First-principles data

| Compound | Space group | System | Method | Remark | Result |
|---|---|---|---|---|---|
| S2 Se2 Sn1 Ti1 | P-3m1 | - | vdW-DF-cx | - | electronic DOS in a window of about ±0.2 eV centered on the Fermi energy 0.131 states/eV per atom |
| C5 Fe1 O5 | C2/c | at 1.5 GPa | r²SCAN+rVV10 | - | average electron effective mass 3.48 m₀ |
| Co1 Ti1 | Pm-3m | +2% biaxial strain in the (110) plane, other dimensions held | PBEsol+SOC | - | electronic DOS in a window of about ±0.2 eV centered on the Fermi energy 1.160 states/eV per atom; maximum spin magnetic moment on a single atom 0.779 μ_B; max. abs. orbital moment on a single atom 0.030 μ_B |
| Na1 S2 Sc1 | P63/mmc | - | DFT (LDA) | - | calculated bandgap 1.39 eV |
| Al4 As4 Te1 Zn1 | R3m | - | MS2 | - | calculated minimum direct energy gap 1.801 eV |
| Co4 Ni1 Ru1 | C2/m | - | DFT (LDA) | - | electronic DOS in a window of about ±0.2 eV centered on the Fermi energy 1.813 states/eV per atom; spin polarization near EF -37.01 %; maximum spin magnetic moment on a single atom 1.654 μ_B |
| Rh1 Ru6 | R-3m | - | PET-OMAD-S (machine-learned potential) | - | compression modulus 317 GPa |
| Hg1 K2 Se4 Ti1 | I-42m | - | DFT-r2SCAN | - | harmonic mean of the directional hole effective masses 1.218 m₀; G_VRH 14.11 GPa; isotropic Young's modulus in the Voigt–Reuss–Hill (VRH) scheme 35.73 GPa; C11 42.95 GPa; C12 14.54 GPa |
| Hg1 S1 Si1 | P3m1 | - | r²SCAN+rVV10 | - | density ρ 6.220 g/cm^3; mean nearest-neighbor separation 2.631 Å; length of lattice vector a 3.286 Å; average of the 3 shortest interatomic distances from the Si site 2.304 Å |
| B1 Ga1 N2 | P-6m2 | at 1 GPa | DSH | - | calculated bandgap 3.60 eV |
| Al1 Ga7 Se7 Te1 | P3m1 | - | rev-vdW-DF2 | - | average electron effective mass 0.10 m₀ |
| Al3 Au2 Ga1 Mn2 Rh4 Ti4 | Fmm2 | - | HSEsol | - | electronic DOS in a window of about ±0.4 eV centered on the Fermi energy 0.262 states/eV per atom |
| Mg4 Pb1 S3 Se2 | I4mm | on the lattice of PbCd4S3Se2 | WC | - | calculated minimum direct energy gap 1.359 eV |
| La1 Sb6 Y5 | C2/m | - | DFT-HSE06 | - | electronic DOS in a window of about ±0.4 eV centered on the Fermi energy 0.101 states/eV per atom |
| Ge1 N1 Sc6 Sn1 | F-43m | - | MS-B86bl | - | formation enthalpy -0.78 eV atom⁻¹ |
| Au1 Br6 Cu1 | R-3 | - | DFT (LDA) | - | volume per atom 24.5 Å³ per atom |
| Mo3 S1 Se7 Ta1 | Pm | - | HSE06+D3(BJ) | doubtful: it includes the strain energy of another functional's geometry | formation enthalpy -0.80 eV atom⁻¹ |
| Fe1 Pd6 Sb1 | P4/mmm | - | DFT-r2SCAN | - | calculated bandgap 0.00 eV |
| Co1 Ge1 Sr2 | R3m | +2% uniaxial strain along [0001] | r²SCAN+rVV10 | doubtful | avg. Fermi velocity vF 3.057 10⁵ m/s |
| Ge1 Ni7 | Pmm2 | - | MS1 | - | magnetic moment 0.52 μB per atom |
| F6 Pt1 Sr1 | Fm-3m | +4.5% biaxial strain in the (001) plane, other dimensions held | DFT-HSE06 | doubtful | average electron effective mass 1.63 m₀ |
| Al1 Bi1 In1 P1 | P3m1 | - | SevenNet-l3i5 (machine-learned potential) | - | G_VRH 18.57 GPa; isotropic Young's modulus in the Voigt–Reuss–Hill (VRH) scheme 48.77 GPa; C11 60.65 GPa; C12 27.59 GPa; C13 31.15 GPa; C33 104.2 GPa |
| Cd1 Cl6 K2 Sn1 | R3 | on the lattice of K2CdSnBr6 | evGW0@r²SCAN | - | calculated bandgap 4.66 eV |
| Al4 As6 B1 In1 | Cm | - | DFT-r2SCAN | - | density ρ 4.260 g/cm^3; mean nearest-neighbor separation 2.345 Å; length of lattice vector a 20.67 Å; length of lattice vector b 3.964 Å; length of lattice vector c 6.895 Å; β angle of the conventional unit cell 109.5 deg |